* Hf0.5Zr0.5O2:Dy (Pca2₁, 18.8% cation-site substitution, 4.69% of O sites vacant for charge balance), fully relaxed, one Hf13Zr13Dy6O61 special quasirandom structure (SQS), single-domain, x_1 along the long axis and x_3 along P, with P referenced to fluorite: DFT-HSE06 (remark: not checked against measurements; the polar phase is strongly distorted; a more distorted form of the stress-free polar phase is lower; uncertain, as one strain is very soft) d31 0.9 pm/V, d32 -1.2 pm/V, d15 0.4 pm/V, d24 9.2 pm/V
* wurtzite AlN co-doped with Mg (33.3% of cation sites) and Ta (16.7% of cation sites), no applied stress, one SQS realization with cell contents Al24Mg16Ta8N48, uniformly poled (one domain): DFT-r2SCAN (remark: the same calculation in r2SCAN+rVV10 missed its lab check; uncertain, as one strain is very soft) d31 -10.1 pm/V, d15 -1.9 pm/V
* La,Ta-codoped polar orthorhombic ZrO2 (Pca2₁) with 12.5% La and 12.5% Ta on the cation sites, fully relaxed, one Zr24La4Ta4O64 special quasirandom structure (SQS), single-domain, x_1 along the long axis and x_3 along P, with P referenced to fluorite: DFT-r2SCAN (remark: not checked against measurements; the polar phase is strongly distorted; uncertain, as one strain is very soft) d31 -16.3 pm/V, d32 0.0 pm/V, d15 -69.2 pm/V, d24 -0.8 pm/V
* ZrO2:Yb (Pca2₁, 12.5% cation-site substitution, 3.12% of O sites vacant for charge balance), fully relaxed, one Zr28Yb4O62 special quasirandom structure (SQS), single-domain, x_1 along the long axis and x_3 along P, with P referenced to fluorite: DFT-PBEsol (remark: not checked against measurements; uncertain, as one strain is very soft) d31 3.5 pm/V, d32 -4.4 pm/V, d15 -0.1 pm/V, d24 22.6 pm/V
* Sn-doped wurtzite Zn0.67Mg0.33O with Sn on 2.08% of cation sites and charge-compensating vacancies on 2.08% of cation sites, no applied stress, one SQS realization with cell contents Zn30Mg16SnO48, uniformly poled (one domain): r²SCAN+rVV10 (remark: this method missed its lab check; uncertain, as one strain is very soft; linear only in small strains) d31 -21.5 pm/V, d15 -9.9 pm/V
* Pca2_1 ZrO2:(Gd,Ge) with 6.25% Gd and 3.12% Ge on the cation sublattice and 1.56% charge-compensating V_O on the O sublattice, fully relaxed, one Zr29Gd2GeO63 special quasirandom structure (SQS), single-domain, x_1 along the long axis and x_3 along P, with P referenced to fluorite: DFT-r2SCAN (remark: not checked against measurements) d31 -1.2 pm/V, d32 -3.4 pm/V, d15 2.0 pm/V, d24 14.1 pm/V
* wurtzite GaN containing 33.3 at.% antimony relative to total cations, no applied stress, one SQS realization with cell contents Ga32Sb16N48, uniformly poled (one domain): DFT-HSE06 (remark: the same calculation in r2SCAN+rVV10 missed its lab check) d31 0.2 pm/V, d15 0.6 pm/V
* wurtzite AlN co-doped with Ca (25% of cation sites) and Si (25% of cation sites), no applied stress, one SQS realization with cell contents Al24Ca12Si12N48, uniformly poled (one domain): DFT-HSE06 (remark: the same calculation in r2SCAN+rVV10 missed its lab check) d31 -2.9 pm/V, d15 -2.4 pm/V
* Pca2_1 HfO2:(Y,Si) with 12.5% Y and 6.25% Si on the cation sublattice and 3.12% charge-compensating V_O on the O sublattice, fully relaxed, one Hf26Y4Si2O62 special quasirandom structure (SQS), single-domain, x_1 along the long axis and x_3 along P, with P referenced to fluorite: DFT-HSE06 (remark: not checked against measurements; the polar phase is strongly distorted) d31 -8.3 pm/V, d32 -3.3 pm/V, d15 -2.1 pm/V, d24 14.0 pm/V
* Hf0.5Zr0.5O2:Y (Pca2₁, 12.5% cation-site substitution, 3.12% of O sites vacant for charge balance), fully relaxed, one Hf14Zr14Y4O62 special quasirandom structure (SQS), single-domain, x_1 along the long axis and x_3 along P, with P referenced to fluorite: DFT-r2SCAN (remark: not checked against measurements) d31 1.5 pm/V, d32 -3.2 pm/V, d15 3.1 pm/V, d24 9.8 pm/V
* wurtzite AlN co-doped with Mg (33.3% of cation sites) and V (16.7% of cation sites), no applied stress, one SQS realization with cell contents Al24Mg16V8N48, uniformly poled (one domain): r²SCAN+rVV10 (remark: this method missed its lab check) d31 -5.8 pm/V, d15 -1.8 pm/V
* polar orthorhombic (Pca21) ZrO2 with Al on 18.8% of the cation sites and compensating vacancies on 4.69% of the O sites, stress-free, one quasi-random Zr26Al6O61 cell, single domain, axis 1 the long one and 3 along the polarization as counted from fluorite: DFT-r2SCAN (remark: not checked against measurements; the polar phase is strongly distorted) d31 0.6 pm/V, d32 -2.8 pm/V, d15 0.7 pm/V, d24 21.2 pm/V
* W-substituted orthorhombic Pca2_1 Hf0.5Zr0.5O2 (W on 12.5% of cation sites) compensated by vacancies on 6.25% of cation sites, fully relaxed, one Zr14Hf12W4O64 special quasirandom structure (SQS), single-domain, x_1 along the long axis and x_3 along P, with P referenced to fluorite: DFT-HSE06 (remark: not checked against measurements; the polar phase is strongly distorted; uncertain, as one strain is very soft) d31 -33.3 pm/V, d32 6.9 pm/V, d15 -34.6 pm/V, d24 3.2 pm/V
* Si-doped, O-deficient polar orthorhombic Pca2_1 Hf0.5Zr0.5O2 with Si on 6.25% of cation sites and uncompensated vacancies on 3.12% of O sites, fully relaxed, one Hf15Zr15Si2O62 special quasirandom structure (SQS), single-domain, x_1 along the long axis and x_3 along P, with P referenced to fluorite: DFT-PBEsol (remark: not checked against measurements; the polar phase is strongly distorted; uncertain, as one strain is very soft) d31 -3.4 pm/V, d32 -1.3 pm/V, d15 -4.4 pm/V, d24 11.2 pm/V
* Ce-alloyed polar Pca2₁ ZrO2 with Ce on 25% of cation sites, fully relaxed, one Zr24Ce8O64 special quasirandom structure (SQS), single-domain, x_1 along the long axis and x_3 along P, with P referenced to fluorite: r²SCAN+rVV10 (remark: not checked against measurements; the polar phase is strongly distorted) d31 3.4 pm/V, d32 -2.5 pm/V, d15 0.8 pm/V, d24 12.7 pm/V
* Mo-substituted orthorhombic Pca2_1 Hf0.5Zr0.5O2 (Mo on 12.5% of cation sites) compensated by vacancies on 6.25% of cation sites, fully relaxed, one Zr14Hf12Mo4O64 special quasirandom structure (SQS), single-domain, x_1 along the long axis and x_3 along P, with P referenced to fluorite: r²SCAN+rVV10 (remark: not checked against measurements; uncertain, as one strain is very soft) d31 -10.2 pm/V, d32 -0.4 pm/V, d15 -10.8 pm/V, d24 6.8 pm/V
* wurtzite Al0.67Sc0.33N co-doped with Ca (8.33% of cation sites) and Hf (8.33% of cation sites), no applied stress, one SQS realization with cell contents Al24Sc16Hf4Ca4N48, uniformly poled (one domain): DFT-r2SCAN (remark: the same calculation in r2SCAN+rVV10 missed its lab check; uncertain, as one strain is very soft) d31 -16.4 pm/V, d15 -2.0 pm/V
* wurtzite AlN with Ca on 33.3% of the cation sites and Ta on 16.7% of the cation sites, stress-free, one quasi-random Al24Ca16Ta8N48 cell, single domain: r²SCAN+rVV10 (remark: this method missed its lab check; uncertain, as one strain is very soft) d31 -10.2 pm/V, d15 -3.7 pm/V
* ZrO2:Sb (Pca2₁, 12.5% cation-site substitution, 3.12% of O sites vacant for charge balance), fully relaxed, one Zr28Sb4O62 special quasirandom structure (SQS), single-domain, x_1 along the long axis and x_3 along P, with P referenced to fluorite: r²SCAN+rVV10 (remark: not checked against measurements; uncertain, as one strain is very soft) d31 -5.7 pm/V, d32 -3.6 pm/V, d15 -17.4 pm/V, d24 11.2 pm/V
* Ge-doped, O-deficient polar orthorhombic Pca2_1 ZrO2 with Ge on 6.25% of cation sites and uncompensated vacancies on 3.12% of O sites, fully relaxed, one Zr30Ge2O62 special quasirandom structure (SQS), single-domain, x_1 along the long axis and x_3 along P, with P referenced to fluorite: DFT (LDA) (remark: not checked against measurements) d31 -5.1 pm/V, d32 -5.5 pm/V, d15 -12.2 pm/V, d24 7.9 pm/V
* Sn-doped wurtzite Zn0.67Mg0.33O with Sn on 4.17% of cation sites and charge-compensating vacancies on 4.17% of cation sites, no applied stress, one SQS realization with cell contents Zn28Mg16Sn2O48, uniformly poled (one domain): DFT-r2SCAN (remark: the same calculation in r2SCAN+rVV10 missed its lab check) d31 -18.3 pm/V, d15 -8.3 pm/V
* Hf0.5Zr0.5O2:Tb (Pca2₁, 12.5% cation-site substitution, 3.12% of O sites vacant for charge balance), fully relaxed, one Hf14Zr14Tb4O62 special quasirandom structure (SQS), single-domain, x_1 along the long axis and x_3 along P, with P referenced to fluorite: r²SCAN+rVV10 (remark: not checked against measurements) d31 2.3 pm/V, d32 -3.5 pm/V, d15 3.9 pm/V, d24 10.1 pm/V
* polar orthorhombic (Pca21) Hf0.5Zr0.5O2 with Ti on 12.5% of the cation sites, stress-free, one quasi-random Hf14Zr14Ti4O64 cell, single domain, axis 1 the long one and 3 along the polarization as counted from fluorite: DFT (LDA) (remark: not checked against measurements; uncertain, as one strain is very soft) d31 -3.7 pm/V, d32 -2.4 pm/V, d15 -4.4 pm/V, d24 9.9 pm/V
* Sr,Mo-codoped polar orthorhombic ZrO2 (Pca2₁) with 6.25% Sr and 6.25% Mo on the cation sites, fully relaxed, one Zr28Sr2Mo2O64 special quasirandom structure (SQS), single-domain, x_1 along the long axis and x_3 along P, with P referenced to fluorite: DFT (LDA) (remark: not checked against measurements; uncertain, as one strain is very soft) d31 -2.0 pm/V, d32 -2.6 pm/V, d15 -2.3 pm/V, d24 12.7 pm/V